First-principles data

Q: What does DD-PBE0 give for Se4O9 [R-3] (-3% biaxial strain in the (0001) plane, other dimensions held)?
A: The calculated band gap is 3.30 eV.

Q: What does DFT-r2SCAN give for Ca2YMg3 [P4/mmm, No. 123]?
A: The volume is 30.1 Å³ per atom.

Task: estimate the r2SCAN+D3(BJ) result for N2S3O2 [C2/c, No. 15] (at p = 8 GPa).
Answer: lowest optical phonon at the zone centre (negative if imaginary) 65.22 cm⁻¹

Task: estimate the DFT-PBEsol result for SrInFeF6 [P3m1, No. 156] (keeping the BaInFeF6 lattice).
Answer: lowest optical phonon at the zone centre (negative if imaginary) -105.1 cm⁻¹

Task: estimate the DFT-PBEsol result for La2Rh3Ge [R-3m] (-4.5% biaxial strain in the (0001) plane, other dimensions held).
Answer: lowest optical phonon at the zone centre (negative if imaginary) 75.79 cm⁻¹

Q: What does DFT-PBEsol give for CaLaPdZn [F-43m, No. 216] (keeping the CaLaPdAu lattice)?
A: The density of states within about 0.2 eV of the Fermi level is 0.698 states/eV per atom, the mean Fermi velocity is 4.622 10⁵ m/s, the Drude plasma energy (mean over directions) is 4.486 eV and the resistivity times mean free path, ρλ (mean over directions) is 12.60 10⁻¹⁶ Ω m².

Q: What does r2SCAN-L give for Ag5Sn [R32, No. 155]?
A: The volume is 18.7 Å³ per atom.

Q: What does DFT-HSE06 give for Li6InSn [P-6m2, No. 187]?
A: The calculated band gap is 0.00 eV.

Task: estimate the DFT-r2SCAN result for Li3BrCl2 [Imm2, No. 44].
Answer: lattice constant a 3.962 Å, lattice constant b 11.89 Å, lattice constant c 5.573 Å, density 2.171 g/cm³, mean distance to the nearest neighbour 2.393 Å and mean distance from Cl to its 4 nearest neighbours 2.377 Å

Task: estimate the HSE12s result for Ir5Pt [P4/mmm].
Answer: density of states within about 0.4 eV of the Fermi level 0.775 states/eV per atom

Q: What does r2SCAN+D3(BJ) give for Cd6TeS5 [Cm, No. 8]?
A: The mean distance from the Cd site to its first shell of neighbours is 2.600 Å.

Q: What does DFT-r2SCAN give for MnCr2SnO6 [R3, No. 146]?
A: The net moment is 0.10 μB per atom.